* CH3N(CH3)CH2CH(a) → CH3N(CH3)CHCH(a) + H(a) on the Al-terminated (100) face of NiAl: harmonic transition-state theory on r2SCAN+rVV10//rev-vdW-DF2 (remark: the same calculation in rev-vdW-DF2 missed its lab check on barriers) base-10 logarithm of the forward reaction rate constant in s⁻¹ at 200 °C 5.1, base-10 logarithm of the forward reaction rate constant in s⁻¹ at 300 °C 6.5, base-10 logarithm of the forward reaction rate constant in s⁻¹ at 400 °C 7.6, log10 kb (s⁻¹ per site, unit coverages) at 300 °C 1.8
* the reaction ZrHCp2Cl* + H* → ZrCp2Cl* + H2* on Al-terminated D023-ZrAl3(110): harmonic transition-state theory on r2SCAN+rVV10//rev-vdW-DF2 (remark: the same calculation in rev-vdW-DF2 missed its lab check on barriers) log10 of the forward rate constant in site⁻¹ s⁻¹ at 200 °C and unit coverages 0.2, log10 of the forward rate constant in site⁻¹ s⁻¹ at 300 °C and unit coverages 2.5, log10 of the forward rate constant in site⁻¹ s⁻¹ at 400 °C and unit coverages 4.1, log10 kb (s⁻¹ per site, unit coverages) at 300 °C 6.1
* reaction Ru(CH2CHCHCH2)(PhEt)* + O* → Ru(cyclo[C(CHCH3)CHCHCHCHCH])(CH2CHCHCH2)* + OH* on Ru(0001), PhEt: ethylbenzene: harmonic transition-state theory on rev-vdW-DF2 (remark: this method missed its lab check on barriers; a bond is so stretched that an adsorbate may be little more than its pieces; the barrier may be too low, as DFT didn't follow the whole path; the barrier may be far too high, as the path may not begin at the reactant's lowest pose) log10 of the forward rate constant in site⁻¹ s⁻¹ at 200 °C and unit coverages -5.3, log10 of the forward rate constant in site⁻¹ s⁻¹ at 300 °C and unit coverages -2.2, log10 of the forward rate constant in site⁻¹ s⁻¹ at 400 °C and unit coverages 0.0
* Ir(acac)2(ad) + H(ad) → Ir(acac)(ad) + acacH(ad) on the (211) face of iridium, Hacac: acetylacetone (enol), acac: acetylacetonate: harmonic transition-state theory on rev-vdW-DF2 (remark: this method missed its lab check on barriers; the saddle is only one stage's, and another may be higher; the barrier may be far too high, as the path may not begin at the reactant's lowest pose; DFT didn't follow the whole path) log10 of the forward rate constant in site⁻¹ s⁻¹ at 200 °C and unit coverages -3.3, log10 of the forward rate constant in site⁻¹ s⁻¹ at 300 °C and unit coverages -0.4, log10 of the forward rate constant in site⁻¹ s⁻¹ at 400 °C and unit coverages 1.7, log10 kb (s⁻¹ per site, unit coverages) at 300 °C 2.1
* the reaction CC(O)CHCO* → OCCHCO* + C* on Rh(100): harmonic transition-state theory on rev-vdW-DF2 (remark: this method missed its lab check on barriers) base-10 logarithm of the forward reaction rate constant in s⁻¹ at 200 °C 5.5, base-10 logarithm of the forward reaction rate constant in s⁻¹ at 300 °C 7.0, base-10 logarithm of the forward reaction rate constant in s⁻¹ at 400 °C 8.0, log10 kb (s⁻¹ per site, unit coverages) at 300 °C 1.2
* the reaction CH3C* → CH2C* + H* on Co/Si-terminated CoSi2(110): harmonic transition-state theory on RPBE//rev-vdW-DF2 base-10 logarithm of the forward reaction rate constant in s⁻¹ at 200 °C 1.6, base-10 logarithm of the forward reaction rate constant in s⁻¹ at 300 °C 3.4, base-10 logarithm of the forward reaction rate constant in s⁻¹ at 400 °C 4.7, log10 kb (s⁻¹ per site, unit coverages) at 300 °C 9.8
* Hf(NH2)Br2* → Hf(NH)Br2* + H* on Hf/N-terminated HfN(100): harmonic transition-state theory on optB88-vdW//rev-vdW-DF2 (remark: the same calculation in rev-vdW-DF2 missed its lab check on barriers; the barrier may be too low, as DFT didn't follow the whole path) base-10 logarithm of the forward reaction rate constant in s⁻¹ at 200 °C 7.4, base-10 logarithm of the forward reaction rate constant in s⁻¹ at 300 °C 8.4, base-10 logarithm of the forward reaction rate constant in s⁻¹ at 400 °C 9.0, log10 kb (s⁻¹ per site, unit coverages) at 300 °C 2.5
* reaction Ru(acac)3* → Ru(CH3C(O)CC(CH3)O)(acac)2* + H* on Al-terminated RuAl(100) precovered with 14.9 Al per nm², 1.61 nm² cell, acac: acetylacetonate: harmonic transition-state theory on RPBE//rev-vdW-DF2 (remark: the barrier may be far too high, as the path may not begin at the reactant's lowest pose; the layer is metastable; the barrier may be too low, as DFT didn't follow the whole path; may be too fast, as any rise to the separated fragments isn't counted) base-10 logarithm of the forward reaction rate constant in s⁻¹ at 200 °C -0.7, base-10 logarithm of the forward reaction rate constant in s⁻¹ at 300 °C 1.9, base-10 logarithm of the forward reaction rate constant in s⁻¹ at 400 °C 3.8, log10 of the reactive sticking probability at 300 °C -13.0
* surface reaction ZnI2_ads → ZnI_ads + I_ads on single-crystal Mo(110): harmonic transition-state theory on r2SCAN+rVV10//rev-vdW-DF2 (remark: the same calculation in rev-vdW-DF2 missed its lab check on barriers; a bond is so stretched that an adsorbate may be little more than its pieces) base-10 logarithm of the forward reaction rate constant in s⁻¹ at 200 °C 11.8, base-10 logarithm of the forward reaction rate constant in s⁻¹ at 300 °C 11.8, base-10 logarithm of the forward reaction rate constant in s⁻¹ at 400 °C 11.9, log10 kb (s⁻¹ per site, unit coverages) at 300 °C 8.3
* reaction Ni(CO)* → Ni* + CO* on Al-terminated Ni2Al3(10-11): harmonic transition-state theory on RPBE//rev-vdW-DF2 base-10 logarithm of the forward reaction rate constant in s⁻¹ at 200 °C 3.0, base-10 logarithm of the forward reaction rate constant in s⁻¹ at 300 °C 4.7, base-10 logarithm of the forward reaction rate constant in s⁻¹ at 400 °C 5.9, log10 kb (s⁻¹ per site, unit coverages) at 300 °C 12.9
* the reaction Pt(CH3)3(Cp)* → Pt(CH3)2(Cp)* + CH3* on Si-terminated PtSi(011) (axes b < a < c) precovered with 2.5 H per nm², 1.58 nm² cell: harmonic transition-state theory on rev-vdW-DF2 (remark: this method missed its lab check on clean surfaces' barriers; only an estimate, as no saddle converged; may be too fast, as any rise to the separated fragments isn't counted) base-10 logarithm of the forward reaction rate constant in s⁻¹ at 200 °C 8.0, base-10 logarithm of the forward reaction rate constant in s⁻¹ at 300 °C 8.9, base-10 logarithm of the forward reaction rate constant in s⁻¹ at 400 °C 9.5
* bond cleavage in adsorbed N(CH3)2 yielding CH3NCH2* + H* on the Mo/Si termination of tetragonal MoSi2(110): harmonic transition-state theory on r2SCAN+rVV10//rev-vdW-DF2 (remark: the same calculation in rev-vdW-DF2 missed its lab check on barriers) base-10 logarithm of the forward reaction rate constant in s⁻¹ at 200 °C 2.8, base-10 logarithm of the forward reaction rate constant in s⁻¹ at 300 °C 4.4, base-10 logarithm of the forward reaction rate constant in s⁻¹ at 400 °C 5.5, log10 kb (s⁻¹ per site, unit coverages) at 300 °C 0.3